{"compound": "Sc3Al2N5", "space_group": "R-3m", "system": "+3% biaxial strain in the (0001) plane", "method": "CHGNet 0.3.0+D3(BJ) (machine-learned potential)", "strain energy per atom [meV/atom]": 17.90, "average in-plane stress (σxx + σyy)/2 (tensile > 0) [GPa]": 9.213}
{"compound": "tetragonal In2AlAsSb2", "space_group": "I-4m2, #119", "system": "ε_biax = +4.5% in the (001) plane", "method": "r²SCAN", "strain energy per atom [meV/atom]": 26.95, "average in-plane stress (σxx + σyy)/2 (tensile > 0) [GPa]": 2.955}
{"compound": "NaYRuH6", "space_group": "F-43m", "system": "-2.4% biaxial strain in the (111) plane", "method": "PET-OMAD-S (machine-learned potential)", "strain energy per atom [meV/atom]": 4.782, "average in-plane stress (σxx + σyy)/2 (tensile > 0) [GPa]": -3.557}
{"compound": "tetragonal MgCu2SiS4", "space_group": "I-42m, #121", "system": "ε_biax = +0.75% in the (001) plane", "method": "r²SCAN+D3(BJ)", "strain energy per atom [meV/atom]": 0.633, "average in-plane stress (σxx + σyy)/2 (tensile > 0) [GPa]": 0.736}